DFT results

Crystal; Space group; Case; Functional; Remark; Result
W(NtBu)2(NMe2)2 adsorbed on Si0.5Ge0.5(100)-(2×1), with one Cl on each dimer atom; -; associative (non-dissociative) adsorption at 0.41 nm⁻²; r2SCAN+rVV10; "the gap nearly closes, so it's sensitive to the cell and method; one random arrangement of the alloy"; shortest adsorbate-surface H(ads)···Cl(surf) contact (non-bonded) 2.85 Å
F atom loss from gaseous IrO2F2 to form IrO2F; -; -; CCSD(T)//ωB97X-D3(BJ); "not checked against measurements; some of this molecule's thresholds have a large triples correction"; bond cleavage energy at 0 K 1.88 eV
free-standing (010) slab of monoclinic (P21/c) HfO2 with 6 cation layers; -; per face and per 26 Å² cell: 1 O exchanged, each for 2 F; HSE06 on r2SCAN+rVV10 geometries; "not checked against measurements; the k-mesh can miss a band edge"; "ionization energy averaged over both surfaces 9.16 eV; depth of the conduction band minimum below the vacuum level, averaged over both faces 3.28 eV; computed E_gap (counting any surface states) 5.9 eV"
alpha-moly disilicide; I4/mmm, tetragonal; -; TASK; not checked against measurements; "ballistic-limit conductance per cross-sectional area, current crossing the (001) plane 0.114 ×10¹⁵ S/m²; ballistic-limit conductance per cross-sectional area, current crossing the (100) plane 0.106 ×10¹⁵ S/m²; ballistic-limit conductance per cross-sectional area, current crossing the (110) plane 0.111 ×10¹⁵ S/m²; ballistic-limit conductance per cross-sectional area, current crossing the (101) plane 0.122 ×10¹⁵ S/m²; ballistic-limit conductance per cross-sectional area, current crossing the (111) plane 0.118 ×10¹⁵ S/m²; average Sharvin conductance per unit area over all plane orientations 0.123 ×10¹⁵ S/m²"
the reaction SiHOH* → OH* + SiH* on Mo(111); -; -; r2SCAN+rVV10//rev-vdW-DF2; the same calculation in rev-vdW-DF2 missed its lab check; forward activation barrier from the adsorbed reactant 0.47 eV
H3PO4-assisted Si-Ge hydrolysis step in aqueous etching of SiGe (modeled by the Si(GeH3)(OH)2-GeH3 cluster); -; associative attack at 1 molar etchant, with 3 more water molecules included explicitly; ωB97M-V/SMD//B3LYP-D4; "this method missed its lab check; ωB97M-V's barriers for Ge and SiGe are far above those from measured etch rates"; "overall free-energy barrier ΔG‡ (25 °C, largest climb from the reactants or any earlier minimum) 86.0 kJ/mol; log10 of the pseudo-first-order Eyring rate constant per bond in s⁻¹ at 25 °C and 1 mol/L etchant -2.3; Eyring log(k2/M⁻¹ s⁻¹) per bond at 25 °C and infinite dilution -2.3"
gas-phase reaction Al(Me-amd)(C2H5)2 → Al(C2H5)2 + Me-amd; -; Me-amd: N,N'-dimethylacetamidinate; ωB97M-V//PBE0-D3(BJ); not checked against measurements; reaction enthalpy at 298 K 510.0 kJ/mol
amorphous In-Ga-Zn oxide (In:Ga:Zn = 1:3:2); -; "O atom (bonded to 3 In and 1 Ga; 3.64 Å from the defect) at interstitial H (charge +1; as a hydroxyl; nearest metals Zn at 2.5 Å, In at 2.7 Å, Zn at 2.8 Å, Ga at 3.0 Å and Zn at 3.0 Å)"; r2SCAN meta-GGA; "such values missed their lab check; a learned potential made the glass; the sign means little, as η is near 1"; "¹⁷O quadrupole coupling constant (C_Q) -2.62 MHz; EFG asymmetry parameter η 0.92"
CH3N* on Al/Sc-terminated Al3Sc(111); -; -; rev-vdW-DF2; this method missed its lab check; E_f [CH4(g)/NH3(g)/H2(g) reference] -0.31 eV
interface between fcc Cu(111) and hcp Ru(0001); -; layers listed bottom to top, 16:13 commensurate supercell, up to 1.9% strain, close-packed directions misaligned by 14° between successive crystals; r2SCAN meta-GGA; an idealized interface; "interface distance d_int between the bottom Cu and top Ru slabs 2.27 Å; shortest Cu-Ru nearest-neighbor distance across the Ru-on-Cu interface 2.46 Å"
w-aluminium nitride; -; Ge_Al–B_Al, lowest-energy structure taken separately for each charge; HSE06 hybrid DFT; "its two charges lie on unlike sites or axes; not checked against measurements"; "defect level E(+1/-1) − Ev, hydrostatic strain with ΔV/V₀ = -1.5% 4.615 eV; defect level E(+1/-1) − Ev, hydrostatic strain with ΔV/V₀ = +1.5% 4.358 eV; (+1/-1) charge transition level above the VBM at -2% biaxial strain in the (001) plane 4.855 eV; (+1/-1) charge transition level above the VBM at +2% biaxial strain in the (001) plane 4.031 eV; defect level E(+1/-1) − Ev in the most stable orientation, uniaxially stressed along [100] to -1% strain 4.506 eV; defect level E(+1/-1) − Ev in the most stable orientation, uniaxially stressed along [100] to +1% strain 4.379 eV"
A-lanthanum(III) oxide; -; Y_La, lowest-energy structure taken separately for each charge; HSEsol; "the supercell may bias an open shell's anisotropy; not checked against measurements"; "strain derivative of the defect formation energy, dE_f/dε, for biaxial tension in the (001) plane, q = -1, EF at the VBM 16 meV/%; lowest slope of formation energy vs. tensile strain among defect orientations, uniaxial stress along [100], charge -1, Fermi level at the valence band maximum -5 meV/%; formation energy change per unit tensile strain under [100] uniaxial stress, highest value over orientations, q = -1, EF at the valence band maximum 7 meV/%"
O adatom on freestanding 1L-WSe2 (2H, biaxial strain ε = +2%); -; -; rev-vdW-DF2; "the same atoms are lower as another defect; not checked against measurements"; ΔHf(q = 0) vs O2 gas 0.32 eV
gas-phase dissociative ionization e⁻ + InCl3(OMe2) → InCl2(OMe2) + Cl⁺ + 2 e⁻; -; -; B2GP-PLYP-D3(BJ)//ωB97X-D3(BJ); not checked against measurements; thermochemical reaction threshold ΔE(0 K) 16.82 eV
Co(PF3)3 adsorbed on Al/Co-terminated CoAl(110); -; -; RPBE//rev-vdW-DF2; "the same calculation in rev-vdW-DF2 missed its lab check; some starts fell apart, so it may be short-lived"; reaction energy to form it from solid cobalt and gaseous HF, PH3 and H2 -4.43 eV
TaO(OH)2-NHTaO(OH)2 + HF reaction in water (Ta–N cleavage, cluster model of an oxidized Ta nitride surface); -; extra explicit waters: 3, etchant: 1 M, path: new group binds to the metal first; B3LYP-D4/C-PCM; "this method missed its lab check; B3LYP-D4 and ωB97M-V disagree, so the saddle may be misplaced; a lower path may exist; the metal has fewer neighbors than in many solids, so may react far more easily than its film; the metal may hold too few waters; ωB97M-V's barriers on metals are below measured ones; forms with a further bridge, which can be much lower, were left out"; Gibbs free energy rise ΔG (25 °C, between the two barrier-defining points of ωB97M-V) 111.7 kJ/mol